Calculated properties

According to HSE06 on r²SCAN+rVV10 geometries, monolayer GeSe in the SnS structure (at +2% strain along the zigzag axis with the other axis held, uniform polarization reversal at fixed lattice) (remark: not checked against measurements; not at this method's own saddle) has a ferroelectric switching barrier of 349.64 meV per 4-atom cell.